{"formula": "N4RhSc6", "sg": "I4/mmm", "xc": "r²SCAN", "density [g/cm³]": 4.83, "energy above competing phases [meV/atom]": 15, "cohesive energy [eV/atom]": 6.22, "states at Fermi level [per eV per atom]": 0.23}
{"formula": "MgHgCd2S4", "sg": "I-42m", "xc": "r²SCAN", "density [g/cm³]": 4.84, "energy above competing phases [meV/atom]": 20, "cohesive energy [eV/atom]": 2.88}
{"formula": "Gd2O3", "sg": "C2/m", "xc": "r²SCAN", "density [g/cm³]": 8.34, "energy above competing phases [meV/atom]": 30, "cohesive energy [eV/atom]": 7.00, "experimental value": "Gd2O3 (cubic D5_3, Ia-3): density = 7.407 g/cm³"}
{"formula": "Bi3Ir3TiZr2", "sg": "I-4m2", "xc": "r²SCAN", "density [g/cm³]": 12.18, "energy above competing phases [meV/atom]": 34, "cohesive energy [eV/atom]": 5.62}
{"formula": "Sc3Se4", "sg": "I4/mmm", "xc": "r²SCAN", "density [g/cm³]": 4.74, "cohesive energy [eV/atom]": 5.08, "states at Fermi level [per eV per atom]": 0.30}
{"formula": "HIr4Li5", "sg": "P63/mmc", "xc": "r²SCAN+rVV10", "density [g/cm³]": 11.16, "energy above competing phases [meV/atom]": 33, "cohesive energy [eV/atom]": 4.33, "states at Fermi level [per eV per atom]": 0.43}
{"formula": "CoVO4", "sg": "Cc", "xc": "r²SCAN+U", "density [g/cm³]": 5.16}
{"formula": "GeO38W18", "sg": "P3", "xc": "r²SCAN+U", "density [g/cm³]": 10.64}
{"formula": "BaCu2O4", "sg": "Cmmm", "xc": "r²SCAN", "density [g/cm³]": 4.98, "energy above competing phases [meV/atom]": -69, "cohesive energy [eV/atom]": 4.47}
{"formula": "K2O8P2Te", "sg": "P4bm", "xc": "r²SCAN", "density [g/cm³]": 3.19, "energy above competing phases [meV/atom]": 50, "cohesive energy [eV/atom]": 4.67}
{"formula": "BeO4W", "sg": "I41/amd", "xc": "r²SCAN+U", "density [g/cm³]": 7.90, "energy above competing phases [meV/atom]": 91}
{"formula": "InNbO3", "sg": "Fd-3m", "xc": "r²SCAN", "density [g/cm³]": 5.74, "energy above competing phases [meV/atom]": 69, "cohesive energy [eV/atom]": 5.75, "states at Fermi level [per eV per atom]": 0.05}
{"formula": "GdMnNiCu3", "sg": "Amm2", "xc": "r²SCAN", "density [g/cm³]": 8.54, "energy above competing phases [meV/atom]": 12, "cohesive energy [eV/atom]": 4.14, "states at Fermi level [per eV per atom]": 0.43}
{"formula": "GeTe", "sg": "Cmc21", "xc": "r²SCAN+rVV10", "density [g/cm³]": 5.85, "energy above competing phases [meV/atom]": 55, "cohesive energy [eV/atom]": 3.30, "experimental value": "GeTe (R3m): density = 6.14 g/cm³, cohesive energy = 589 kJ/mol (heats of formation)"}
{"formula": "InLiS4Sc2", "sg": "R-3m", "xc": "r²SCAN", "density [g/cm³]": 3.48, "energy above competing phases [meV/atom]": 26, "cohesive energy [eV/atom]": 4.74}
{"formula": "PbSc3Te6", "sg": "C2/m", "xc": "r²SCAN", "density [g/cm³]": 5.35, "energy above competing phases [meV/atom]": 103, "cohesive energy [eV/atom]": 3.92}
{"formula": "K3Na3Ni4O8", "sg": "P1", "xc": "r²SCAN", "density [g/cm³]": 3.40, "energy above competing phases [meV/atom]": 21, "cohesive energy [eV/atom]": 4.00}
{"formula": "wurtzite BeTe", "xc": "r²SCAN", "density [g/cm³]": 5.01, "cohesive energy [eV/atom]": 3.49, "experimental value": "BeTe (F-43m): density = 5.09 g/cm³, cohesive energy = 661 kJ/mol (heats of formation)"}
{"formula": "ISbTe2Zn4", "sg": "I-42m", "xc": "r²SCAN", "density [g/cm³]": 5.35, "energy above competing phases [meV/atom]": 13, "cohesive energy [eV/atom]": 2.19}
{"formula": "FSbSrZn", "sg": "R-3m", "xc": "r²SCAN", "density [g/cm³]": 5.24, "cohesive energy [eV/atom]": 3.58}
{"formula": "AsCV3", "sg": "Cmcm", "xc": "r²SCAN", "density [g/cm³]": 6.65, "energy above competing phases [meV/atom]": 23, "cohesive energy [eV/atom]": 5.50, "states at Fermi level [per eV per atom]": 0.66}
{"formula": "CaNi2Pr2", "sg": "R-3m", "xc": "r²SCAN", "density [g/cm³]": 5.03, "energy above competing phases [meV/atom]": 4, "states at Fermi level [per eV per atom]": 1.03}
{"formula": "Hf2N3O2Ta", "sg": "Cmcm", "xc": "r²SCAN", "density [g/cm³]": 9.43, "energy above competing phases [meV/atom]": 11, "cohesive energy [eV/atom]": 7.50}
{"formula": "Bi2Te3-type In2Te3", "xc": "rev-vdW-DF2", "density [g/cm³]": 6.61, "energy above competing phases [meV/atom]": 24, "states at Fermi level [per eV per atom]": 0.25, "experimental value": "In2Te3 (β, F-43m): density = 5.73 g/cm³ (300 K)"}